Calculated properties

| crystal | system | theory | remark | result |
|---|---|---|---|---|
| wurtzite Al0.67Sc0.33N with P on 2.08% of the anion sites | stress-free, one quasi-random Al32Sc16PN47 cell, lowest unconstrained path found for polarization reversal in 48 formula units | DFT-LDA | not checked against measurements | ΔE_sw (switching barrier) 55.6 meV per formula unit |
| wurtzite AlN with Mg on 12.5% of the cation sites and Ge on 12.5% of the cation sites | stress-free, one quasi-random Al36Mg6Ge6N48 cell, lowest unconstrained path found for polarization reversal in 48 formula units | DFT-LDA | not checked against measurements | ΔE_sw (switching barrier) 82.0 meV per formula unit |
| wurtzite-type GaN with lithium substituted on 16.7% and tantalum on 16.7% of the cation sites | unstressed, one Ga32Li8Ta8N48 SQS, +P to −P along the lowest unconstrained path located, 48 f.u. switched | HSE06 on r2SCAN+rVV10 geometries | not checked against measurements | ΔE_sw (switching barrier) 61.1 meV per formula unit |
| Sr-doped polar orthorhombic HfO2 (Pca2₁) with Sr on 6.25% of cation sites and charge-compensating vacancies on 3.12% of O sites | (001) film, ε_xx = ε_yy = +2%, single SQS cell (Hf30Sr2O62), lowest unconstrained switching pathway found, 32 f.u. switched | DFT (PBEsol) | not checked against measurements; the path passes a structure below both polar states | ΔE_sw (switching barrier) 25.7 meV per formula unit |
| wurtzite Al0.75Sc0.25N with Zr on 6.25% of the cation sites and compensating vacancies on 2.08% of the cation sites | (0001) film at -3% biaxial strain, one quasi-random Al32Sc12Zr3N48 cell, uniform polarization reversal through the layered hexagonal structure | HSE06 on r2SCAN+rVV10 geometries | not checked against measurements | ΔE_sw (switching barrier) 384.1 meV per formula unit |
| Sn-substituted Pca2₁ Hf0.5Zr0.5O2, 6.25% of cation sites | uniform switching with polar-spacer interchange, (111) film, ε_biax = 0%, one quasirandom Hf15Zr15Sn2O64 cell | r2SCAN+rVV10 | not checked against measurements; another path to the same state is lower | ΔE_sw (switching barrier) 73.7 meV per formula unit |
| La-doped polar orthorhombic HfO2 (Pca2₁) with La on 6.25% of cation sites and charge-compensating vacancies on 1.56% of O sites | Hf30La2O63 SQS (one configuration), (111) film strained biaxially by -2%, collective polarization reversal, anions crossing the cation planes, Pbcm-mediated | r2SCAN+rVV10 | not checked against measurements | ΔE_sw (switching barrier) 141.1 meV per formula unit; total energy change on polarization reversal with the dopant configuration frozen 11.3 meV per formula unit; P_s along c (ΔP/2) 64.3 μC cm⁻²; spontaneous polarization P_s perpendicular to the film plane 38.3 μC cm⁻² |
| polar orthorhombic (Pca2_1) HfO2, Ca on 3.12% of cation sites, compensating O vacancies on 1.56% of O sites, uncompensated O vacancies on 3.12% of O sites | stress-free, single Hf31CaO61 special quasirandom structure, collective polarization reversal through the nonpolar tetragonal intermediate | r2SCAN meta-GGA | not checked against measurements; probably an upper bound | ΔE_sw (switching barrier) 66.2 meV per formula unit |
| polar Pca2₁ phase of HfO2 with 3.12 cat.% Mg and 3.12 cat.% W | unstressed, one Hf30MgWO64 SQS, +P to −P along the lowest unconstrained path located, 32 f.u. switched | r2SCAN meta-GGA | not checked against measurements | ΔE_sw (switching barrier) 61.2 meV per formula unit |
| polar orthorhombic (Pca21) Hf0.5Zr0.5O2 with Sc on 6.25% of the cation sites and Cl on 3.12% of the anion sites | stress-free, single Hf15Zr15Sc2O62Cl2 special quasirandom structure, collective polarization reversal through the nonpolar tetragonal intermediate | r2SCAN+rVV10 | not checked against measurements; the tetragonal structure is distorted | ΔE_sw (switching barrier) 86.6 meV per formula unit; total energy change on polarization reversal with the dopant configuration frozen 21.7 meV per formula unit; P_s along c (ΔP/2) 51.8 μC cm⁻² |
| polar orthorhombic (Pca21) Hf0.5Zr0.5O2 with Sr on 3.12% of the cation sites and compensating vacancies on 1.56% of the O sites | (111) film at +2% biaxial strain, one quasi-random Zr16Hf15SrO63 cell, uniform polarization reversal with oxygen crossing the cation planes, through Pbcm | DFT (PBEsol) | not checked against measurements | ΔE_sw (switching barrier) 153.4 meV per formula unit; total energy change on polarization reversal with the dopant configuration frozen -0.3 meV per formula unit; P_s along c (ΔP/2) 68.7 μC cm⁻² |
| Eu-doped polar orthorhombic HfO2 (Pca2₁) with Eu on 6.25% of cation sites and charge-compensating vacancies on 1.56% of O sites | 0 GPa, one Hf30Eu2O63 quasirandom supercell, spatially uniform +P to −P switching, cross-plane oxygen motion through Pbcm | DFT-LDA | not checked against measurements | ΔE_sw (switching barrier) 156.7 meV per formula unit; total energy change on polarization reversal with the dopant configuration frozen 3.5 meV per formula unit; P_s along c (ΔP/2) 66.6 μC cm⁻² |
| wurtzite-type AlN with strontium substituted on 12.5% and zirconium on 12.5% of the cation sites | zero stress, single Al36Sr6Zr6N48 SQS, homogeneous polarization switching via the nonpolar h-BN-like phase | r2SCAN+rVV10 | not checked against measurements | ΔE_sw (switching barrier) 211.4 meV per formula unit; total energy change on polarization reversal with the dopant configuration frozen -15.4 meV per formula unit; P_s along c (ΔP/2) 117.8 μC cm⁻² |
| polar Pca2₁ phase of HfO2 with 6.25 cat.% Sr and 6.25 cat.% W | unstressed, one Hf28Sr2W2O64 SQS, +P to −P along the lowest unconstrained path located, 32 f.u. switched | HSE06 on r2SCAN+rVV10 geometries | not checked against measurements; the saddle is unconfirmed | ΔE_sw (switching barrier) 13.1 meV per formula unit |
| Be-doped wurtzite ZnO with Be on 8.33% of cation sites | (0001) film with ε_xx = ε_yy = -3% in the film plane, one Zn44Be4O48 SQS supercell, all dipoles reversed together via the layered hexagonal structure | r2SCAN+rVV10 | not checked against measurements | ΔE_sw (switching barrier) 362.3 meV per formula unit; total energy change on polarization reversal with the dopant configuration frozen 0.1 meV per formula unit; P_s along c (ΔP/2) 101.4 μC cm⁻² |
| oxygen-deficient, aluminum-doped ZrO2 in the polar Pca21 structure (compensating vacancies on 1.56% of O sites, dopants on 6.25% of cation sites and filling adjacent cation layers one by one along the c axis) | zero stress, Zr30Al2O63 supercell, homogeneous switching via Pbcm with O atoms crossing the cation planes | r2SCAN meta-GGA | not checked against measurements | ΔE_sw (switching barrier) 116.6 meV per formula unit; total energy change on polarization reversal with the dopant configuration frozen -0.1 meV per formula unit; P_s along c (ΔP/2) 71.5 μC cm⁻² |
| wurtzite-type ZnO with lithium substituted on 25% and gallium on 25% of the cation sites | zero stress, single Zn24Li12Ga12O48 SQS, homogeneous polarization switching via the nonpolar h-BN-like phase | DFT (PBEsol) | not checked against measurements | ΔE_sw (switching barrier) 76.7 meV per formula unit; total energy change on polarization reversal with the dopant configuration frozen 9.0 meV per formula unit; P_s along c (ΔP/2) 84.7 μC cm⁻² |
| polar orthorhombic (Pca21) HfO2 with Y on 6.25% of the cation sites and compensating vacancies on 1.56% of the O sites | (111) film at -2% biaxial strain, one quasi-random Hf30Y2O63 cell, uniform polarization reversal through the tetragonal structure | r2SCAN+rVV10 | not checked against measurements | ΔE_sw (switching barrier) 57.2 meV per formula unit; total energy change on polarization reversal with the dopant configuration frozen 20.8 meV per formula unit; P_s along c (ΔP/2) 52.2 μC cm⁻²; spontaneous polarization P_s perpendicular to the film plane 31.1 μC cm⁻² |
| wurtzite-type Al0.67Sc0.33N with calcium substituted on 4.17% and hafnium on 4.17% of the cation sites | unstressed, one Al28Sc16Hf2Ca2N48 SQS, +P to −P along the lowest unconstrained path located, 48 f.u. switched | DFT-LDA | not checked against measurements | ΔE_sw (switching barrier) 16.4 meV per formula unit |
| Ba-doped polar orthorhombic Hf0.5Zr0.5O2 (Pca2₁) with Ba on 3.12% of cation sites and charge-compensating vacancies on 1.56% of O sites | Zr16Hf15BaO63 SQS (one configuration), (001) film strained biaxially by +3%, collective polarization reversal, anions crossing the cation planes, Pbcm-mediated | DFT (PBEsol) | not checked against measurements | ΔE_sw (switching barrier) 156.3 meV per formula unit; total energy change on polarization reversal with the dopant configuration frozen 1.1 meV per formula unit; P_s along c (ΔP/2) 71.1 μC cm⁻² |
| polar Pca2₁ phase of HfO2 with 6.25 cat.% Al and 6.25 cat.% Ta | uniform switching with polar-spacer interchange, (001) film, ε_biax = 0%, one quasirandom Hf28Al2Ta2O64 cell | HSE06 on r2SCAN+rVV10 geometries | not checked against measurements | ΔE_sw (switching barrier) 35.4 meV per formula unit |
| polar Pca2₁ phase of HfO2 with 12.5 cat.% Sc and 6.25 cat.% Mo | stress-free, single Hf26Sc4Mo2O64 special quasirandom structure, collective polarization reversal through the nonpolar tetragonal intermediate | DFT (PBEsol) | not checked against measurements; the tetragonal structure is distorted | ΔE_sw (switching barrier) 50.5 meV per formula unit; total energy change on polarization reversal with the dopant configuration frozen 2.1 meV per formula unit; P_s along c (ΔP/2) 50.8 μC cm⁻² |
| wurtzite-type AlN with zinc substituted on 16.7% and zirconium on 16.7% of the cation sites | (0001) film with ε_xx = ε_yy = -2% in the film plane, one Al32Zn8Zr8N48 SQS supercell, all dipoles reversed together via the layered hexagonal structure | r2SCAN meta-GGA | not checked against measurements | ΔE_sw (switching barrier) 445.3 meV per formula unit; total energy change on polarization reversal with the dopant configuration frozen -7.7 meV per formula unit; P_s along c (ΔP/2) 130.0 μC cm⁻² |
| polar orthorhombic (Pca21) ZrO2 with Al on 3.12% of the cation sites and Cl on 1.56% of the anion sites | σ = 0, one Zr31AlO63Cl SQS supercell, coherent polarization reversal with polar/spacer layer exchange | r2SCAN+rVV10 | not checked against measurements | ΔE_sw (switching barrier) 37.4 meV per formula unit; total energy change on polarization reversal with the dopant configuration frozen 23.6 meV per formula unit; P_s along c (ΔP/2) 46.6 μC cm⁻² |